DFT results

* Lu4C3 in I-43d, on the lattice of Sc4C3: hybrid DFT (HSE06) calculated band gap 0.55 eV